{"formula": "KNaCdSnS4", "sg": "I-4", "case": "sheared by +0.75% between the [100] and [001] axes", "xc": "r²SCAN", "average electron effective mass [m₀]": 0.32}
{"formula": "C13H10N4O5", "sg": "C2", "case": "+1.5% biaxial strain in the (010) plane", "xc": "r2SCAN+D3(BJ)-ATM", "average electron effective mass [m₀]": 3.76}